Calculated properties

compound, space group, case, method, remark, result
tetragonal (P42/nmc) phase of Hf₀.₅Zr₀.₅O₂ with cation-site Ga on 3.12% of cation sites and anion-site F on 1.56% of anion sites, -, "stress-free, one quasi-random Zr16Hf15GaO63F cell", HSE06 on r²SCAN+rVV10 geometries, the same calculation in r2SCAN+rVV10 missed its lab check, energy above the polar orthorhombic phase (Pca2_1) 40.3 meV per formula unit
polar Pca2₁ HfO₂ with cation-site fractions of 12.5% Lu and 12.5% Ta, -, "stress-free, one quasi-random Hf24Lu4Ta4O64 cell, lowest unconstrained path found for polarization reversal in 32 formula units", HSE06 on r²SCAN+rVV10 geometries, not checked against measurements, polarization switching barrier 59.8 meV per formula unit
cobalt, #194, "edge dislocation of the prismatic ⟨a⟩ slip system, Burgers vector 1/3⟨11-20⟩, line along [0001], glide plane (1-100), dipole array with cores 20 Å apart", RPBE, not checked against measurements; includes a splitting whose width the cell sets, dislocation core energy per unit length (core radius r_c = b) 0.314 eV/Å
gas-phase protolysis NiCp2 + HI → NiCpI + CpH, -, -, ωB97M-V//ωB97X-D3(BJ), this method missed its lab check on transition metals' reaction enthalpies, reaction enthalpy ΔH_r (298 K) -10.8 kJ mol⁻¹; reaction free energy ΔG at 100 °C and 1 bar -24.2 kJ mol⁻¹; reaction free energy ΔG at 200 °C and 1 bar -27.3 kJ mol⁻¹; reaction free energy ΔG at 300 °C and 1 bar -30.2 kJ mol⁻¹; reaction free energy ΔG at 400 °C and 1 bar -32.8 kJ mol⁻¹
α-cristobalite SiO₂(101) terminated by 4.9 non-geminal single silanol groups per nm², -, "reaction O-Hf(NEtMe)3* + glycol → O-Hf(NEtMe)2(OCH2CH2OH)* + HNEtMe (co-reactant's ligand exchange; following O-H* + Hf(NEtMe)4 → O-Hf(NEtMe)3* + HNEtMe; the grafted Hf is bonded to one O and one OH of the surface), 1.63 nm² cell", ωB97M-V//r²SCAN+rVV10, r2SCAN+rVV10 missed its lab check on barriers, "barrier height referenced to the adsorbed state 0.22 eV; apparent activation energy (TS relative to the separated reactants) -0.81 eV; E_a,rev (from adsorbed products) 1.00 eV; E_a,overall incl. desorption (largest energy increase from any state to a later one) 0.89 eV"
"InGaZnO₄ (amorphous, low density, 5.24 g/cm³)", -, "In atom (bonded to 4 O; 3.10 Å from the defect) at an O vacancy (charge +2; the missing O was bonded to 2 In, 1 Ga and 1 Zn; nearest metals Zn at 1.9 Å, Ga at 2.0 Å, In at 2.3 Å, In at 3.1 Å and In at 3.6 Å)", r2SCAN, "not checked against measurements; a learned potential made the glass; includes a lasting rearrangement of the glass; without the cell's charged background, about 0.2 eV higher per unit of positive charge; with the core hole its sign may differ", "In 1s XPS binding energy shift (initial-state approximation) referenced to the mean of all In sites in the defect-free film 0.67 eV; In 1s binding energy shift in the initial-state approximation, relative to the same atom without the defect 0.33 eV"
gas-phase dissociation AlCl(NEtMe) → AlCl + NEtMe, -, -, r²SCAN-D4//ωB97X-D3(BJ), not checked against measurements, dissociation energy at 0 K 2.00 eV
gas-phase dissociation SiPh(OMe)2 → SiPh(OMe) + OCH3, -, -, ωB97M-V//ωB97X-D3(BJ), not checked against measurements, dissociation energy at 0 K 3.04 eV
Ni2Al3, P-3m1, "randomly placed Ni atoms on Al sites, 12.0 per 100 lattice sites, or 20% of the Al sites, atoms at rest, averaged over directions", LDA + Kubo-Greenwood on PBEsol geometries, not checked against measurements, residual (zero-temperature) resistivity 63.6 μΩ cm; specific residual resistivity of the defects ρ_0/c 5.3 μΩ cm per % of sites
a free-standing (111) film of 5 cation layers cut from polar orthorhombic (Pca21) ZrO2, -, "polar axis c, with 1 H2O taken up on each face per 46 Å² cell", r²SCAN+rVV10, not checked against measurements; it may have no barrier to the lower form; only metastable, cation layer 1–2 spacing change vs. bulk (layer 1 at the positive polar face) -1.3 %; cation layer 2–3 spacing change vs. bulk (layer 1 at the positive polar face) 0.9 %; cation layer 3–4 spacing change vs. bulk (layer 1 at the positive polar face) 1.0 %; cation layer 4–5 spacing change vs. bulk (layer 1 at the positive polar face) 0.5 %
wurtzite gallium nitride, #186, "point defect P_{N}, charge 0, atom: N with 4 Ga at 1.93 to 1.95 Å, 3.3 Å from the defect", PBEsol ΔSCF on r²SCAN geometries, such values missed their lab check, ΔE_B(N 1s) relative to the perfect crystal -0.06 eV
periodic stack of TiO₂ and ZrO₂ (100) layers sharing one rutile lattice, -, "3 and 1 cation planes in turn, stress-free, space group P2", DD-PBE0 on r²SCAN+rVV10 geometries, not checked against measurements, calculated band gap 3.46 eV
the reaction Ti(CH3C(CH2)CH3)CpCl2* → TiCpCl2* + CH3C(CH2)CH3* on Al-terminated γ-TiAl(110), -, -, optB88-vdW//rev-vdW-DF2, "the same calculation in rev-vdW-DF2 missed its lab check; no saddle, as the path falls straight to the products", E_a along the proposed path (from the adsorbed reactant) 0.15 eV
AlH₂I on the Al/Ni-terminated (110) surface of NiAl, -, -, detailed balance with unit sticking on optB88-vdW//rev-vdW-DF2, the same calculation in rev-vdW-DF2 missed its lab check on binding energies, log10 k_des (s⁻¹) at 200 °C -3.2; log10 k_des (s⁻¹) at 300 °C 0.4; log10 k_des (s⁻¹) at 400 °C 2.8
pristine Pt(111), -, "one impact of a neutral 4 eV Xe atom, incident at 45° from the normal, on a line that passes 1.30 Å from Pt at the top and 0.93 Å from Pt at the top, slab at 0 K, depths below the host's highest atom, negative above it", r²SCAN molecular dynamics, "one trajectory, not a mean", projectile depth after 160.2 fs -1.96 angstrom; projectile depth after 172.2 fs -1.96 angstrom; projectile depth after 250.2 fs -2.59 angstrom; projectile depth after 286.2 fs -3.01 angstrom; projectile depth after 322.2 fs -3.43 angstrom; projectile depth after 394.2 fs -4.25 angstrom
4H-silicon carbide, #186, "point defect Pt_{Si}, on the hexagonal site of Si, net spin 2 μB at charge 0 and 3 μB at charge -1", r2SCAN, the spin is unsure; such energies were too low in their lab check, "photon energy of vertical emission on electron capture at charge 0, if radiative 0.94 eV; Franck-Condon photoionization energy for electron release from charge -1 1.48 eV; vertical PL energy, valence band hole captured by the defect at q = -1 1.13 eV; vertical excitation energy from the VBM to the defect level, initial charge state 0 1.67 eV"
near-interface Ge dangling-bond defect backed by one Ge and two Si at SiO₂ on relaxed Si₀.₂₅Ge₀.₇₅(001), -, "1.4 Å into the Si0.25Ge0.75 from interface 1, total charge 0, reaction: Ge• + HF → Ge-F + H", r²SCAN+rVV10, "one path at one site in one model; the released atom ends up bonded, not free; not checked against measurements", "E_IS − E(DB⁰) − E(HF, gas) -0.45 eV; E_TS relative to neutral DB + HF(g) 1.19 eV; ΔE_FS vs. DB⁰ + HF(g) -0.13 eV; reaction energy referenced to isolated reactants, with the products fully separated 1.17 eV"
amorphous In-Ga-Zn oxide (In:Ga:Zn = 5:1:3), -, "O atom (bonded to 1 In, 1 Ga and 2 Zn; 3.24 Å from the defect) at interstitial H (charge -1; as H on metal; nearest metals Zn at 1.7 Å, Zn at 1.8 Å, Zn at 1.9 Å, In at 3.3 Å and In at 3.3 Å)", LAK on r²SCAN geometries, such values missed their lab check; a learned potential made the glass; usually not the lowest form at this charge, ¹⁷O quadrupole coupling C_Q (eQV_zz/h) -4.20 MHz
the reaction CHCHCH* → C2H2* + CH* on Ni/Si-terminated NiSi(111) precovered with 13.0 Si per nm², -, 1.16 nm² cell, harmonic transition-state theory on rev-vdW-DF2, this method missed its lab check on clean surfaces' barriers, "log₁₀ of the forward rate constant k_f (s⁻¹) at 200 °C -4.2; log₁₀ of the forward rate constant k_f (s⁻¹) at 300 °C -1.2; log₁₀ of the forward rate constant k_f (s⁻¹) at 400 °C 1.0; lg(k_rev/s⁻¹) at 300 °C, site-normalised, unit coverages 0.5"
S-site H in free-standing 2H-WS₂ single layer, -, -, dielectric-dependent range-separated hybrid r²SCAN, -, equilibrium charge state at midgap 0.00 e; upper limit of the stable charge-state range 1 e; minimum stable charge state -1 e
Al/Rh-terminated RhAl(110) with one Rh atom 0.2 Å below the surface replaced by In, -, In relaxes off the site, BEEF-vdW on rescaled rev-vdW-DF2 geometries, the same calculation in rev-vdW-DF2 missed its lab check on pure metals, "energy change on replacing one rhodium atom with indium drawn from gaseous InH₃ less 3/2 H₂, the removed atom going to solid rhodium -0.94 eV; ΔE_seg (this site minus the equivalent site at 4.3 Å depth) -2.96 eV"
Cl in place of one N atom 2.4 Å below the N-terminated ε-TaN(10-11) surface, -, -, rev-vdW-DF2, "this method missed its lab check on pure metals; metastable, as the impurity lies over 1 eV lower away from the site", "substitution energy (Cl taken from gaseous HCl minus ½ H2, N returned to gaseous NH3 minus 3/2 H2) 5.36 eV; ΔE_seg (this site minus the equivalent site at 4.8 Å depth) -0.33 eV"
pristine Ru(0001), -, "reaction [C6H6N]* + Ru(cymene)(chd) → [C6H6N]Ru(cymene)* + chd (Ru(cymene)(chd) = (1,3-cyclohexadiene)(p-cymene)ruthenium) at a full inhibitor layer of aniline (bound by aniline → C6H6N* + ½ H2; 1.9 per nm²), less one molecule per cell,, 1.57 nm² cell", r²SCAN+rVV10, "not checked against measurements; crowded by its periodic images; from a constrained structure, not a true saddle", surface reaction barrier starting from the adsorbed state 1.95 eV
Mn-doped polar orthorhombic ZrO₂ (Pca2₁) with Mn on 9.38% of cation sites and charge-compensating vacancies on 4.69% of O sites, -, "stress-free, one quasi-random Zr29Mn3O61 cell", HSE06, not checked against measurements; a more distorted form of the stress-free polar phase is lower, arithmetic mean of the Voigt and Reuss bulk moduli 182 GPa; G_VRH 84 GPa
alpha-Al2O3, R-3c, "C on Al's site next to a vacancy of O, charge +1, C1 symmetry, local vibrational mode: the 2nd highest of 2, mainly a stretch of O-C", RPBE at r²SCAN's lattice, "its lab check passed, but had no case like this", harmonic wavenumber 1070 1/cm
"substrate-free HfO₂ film with a thickness of 5 cation layers, cut parallel to the (111) plane of the polar Pca21 crystal", -, "polar axis c, at +1.5% biaxial strain, with 1 × (OH⁻ added on the positive face and H⁺ added on the negative face) per 46 Å² cell", r²SCAN+rVV10, not checked against measurements, "cation interlayer distance d_1,2, counted from the positive polar face 2.886 angstrom; cation interlayer distance d_2,3, counted from the positive polar face 2.898 angstrom; cation interlayer distance d_3,4, counted from the positive polar face 2.905 angstrom; cation interlayer distance d_4,5, counted from the positive polar face 2.889 angstrom"
the aqueous cleavage of the Si-Si bond of Si(SiH3)(CH3)(OH)-SiH3 (a cluster model of silicon with carbon) by F⁻, -, "3 further explicit waters, etchant at 1 mol/L, associative path", PBE0-D3(BJ)/SMD//B3LYP-D4, this method missed its lab check; the change with temperature is unreliable, common logarithm of the transition-state theory (TST) rate per bond per second in 1 molar etchant at 80 °C 1.3
TiN(001)/monoclinic HfO₂(010)/TiN(001) capacitor with excess oxygen (3.7 atoms/nm²), -, N atom (bonded to 5 Ti at 1.98 to 2.35 Å; 2.5 Å from the defect's centre; in the electrode's outer plane) at interstitial N (1.7 Å into the monoclinic HfO2(010) from the electrode's outer plane) in a stack, PBEsol ΔSCF on r²SCAN geometries, atoms' shifts narrowly missed their lab check; one small model of the interface; includes a wider rearrangement of the stack, "XPS binding-energy shift of N 1s from the same atom's defect-free value -0.29 eV; initial-state term of ΔE_B(N 1s) relative to the same atom in the defect-free model -0.28 eV; N 1s chemical shift due to final-state effects, relative to the same atom in the defect-free system -0.01 eV"
aqueous cleavage of the Si-N bond of Si(OH)2-NH in the ring Si(OH)2NH(SiH2NH) (a cluster model of silicon nitride) by water, -, "3 further explicit waters, in pure water, associative path", ωB97M-V/C-PCM//B3LYP-D4, this method missed its lab check; ωB97M-V's Si-N barriers are far below those from measured etch rates, "Gibbs free energy of activation ΔG‡ at 25 °C for the greatest climb from the reactants or any previously reached minimum 46.3 kJ mol⁻¹; log₁₀(k_TST/s⁻¹) per bond (pure H₂O, 25 °C) 4.7"
wurtzite GaN with 16.7% In on the cation sublattice, -, "(0001) film at -1% biaxial strain, one quasi-random Ga40In8N48 cell", r2SCAN, not checked against measurements, a-axis lattice constant 3.212 angstrom; lattice constant c 5.300 angstrom
the reaction SiH(CH3)3* → Si(CH3)3* + H* on Mo(110), -, -, harmonic transition-state theory on rev-vdW-DF2, "this method missed its lab check on barriers; the path may rise further; it probably has a faster way to split; only an estimate, as no saddle converged", "log₁₀ of the forward rate constant k_f (s⁻¹) at 200 °C 9.8; log₁₀ of the forward rate constant k_f (s⁻¹) at 300 °C 10.1; log₁₀ of the forward rate constant k_f (s⁻¹) at 400 °C 10.2; lg(k_rev/s⁻¹) at 300 °C, site-normalised, unit coverages -1.6; log10 of the reactive sticking probability at 300 °C -2.1"
"aqueous conversion of [FeCl3(H2O)2]⁻ (trigonal bipyramidal, quintet) to [FeCl3(H2O)]⁻ (tetrahedral, quintet)", -, balanced by liquid water, PBE0-D3(BJ)/SMD//B3LYP-D4 with no outer waters, not checked against measurements, standard Gibbs free energy change at 25 °C -9.3 kJ mol⁻¹